monoclinic ZrO2 in P21/c, vacancy of O next to a vacancy of Zr, charge -3, spin 1/2, on the O site with 3 Zr at a mean 2.09 Å, about C1 symmetry, nucleus: O with 4 Zr at 2.16 to 2.28 Å, 2.25 Å from the atom with the most spin
functional: hybrid DFT (HSE06)
isotropic part of the ¹⁷O hyperfine tensor: -8.29 MHz
¹⁷O anisotropic hfi parameter (A∥ − a)/2: -1.67 MHz
spin density integrated over the atom's Voronoi cell: 0.013 electrons
PAW-sphere s spin population of the atom: 0.001 electrons
net p-electron spin within the atom's projector augmented-wave sphere: 0.006 electrons

TiSi₂(001) (Strukturbericht C54, clean surface), surface Ti atom (bonded to 8 Si, and to O of the adsorbate; 0.1 Å above the adsorbate-free surface's top heavy atom; one of 2 alike) beside reacted MoO2Cl2 (split into ClMoO2 (on Si and Ti) and Cl (on Ti)), surface concentration Γ = 0.64 nm⁻²
functional: r2SCAN+rVV10
remark: the thin slab distorts; the surface is metastable, as it has a lower form; other products may be lower
distance from Ti to its nearest bonded Si neighbour: 2.60 Å
longest Ti–Si bond: 3.08 Å
Ti(surface)-O(adsorbate) bond distance: 1.90 Å

β-Si₃N₄(0001) with 6.0 OH/nm² and 6.0 NH/nm², reaction AcOH → OAc* + H* (by O-H scission, opening one of the surface's Si-N bonds; AcOH = acetic acid), simulation cell cross-section 1.50 nm²
functional: HSE06-D3(BJ)//r2SCAN+rVV10
remark: r2SCAN+rVV10 missed its lab check on barriers; a higher saddle may lie on the way; a lower path may exist; the slab has a lower form
ΔE‡ (from the adsorbed state): 1.93 eV
E_TS relative to the separated reactants: 1.15 eV

bare W(110), reaction [C8H20NSi]* + HfCl4 → Cl* + [C8H20NSi]HfCl3* at a full inhibitor layer of butyl(dimethylamino)dimethylsilane (bound by SiMe2(nBu)(NMe2) → SiC8H20N* + ½ H2; 2.0 per nm²), less one molecule per cell,, 1.48 nm² cell, gas at 10 Pa
functional: transition-state theory on r2SCAN+rVV10
remark: not checked against measurements; from a constrained structure, not a true saddle; the product can fall back, so it assumes a further step that takes 1 s; with estimated vibrations
log10(r_net / s⁻¹) per site at 150 °C, competing reactions neglected: -15.4
log10(r_net / s⁻¹) per site at 250 °C, competing reactions neglected: -15.1
log10(r_net / s⁻¹) per site at 350 °C, competing reactions neglected: -14.9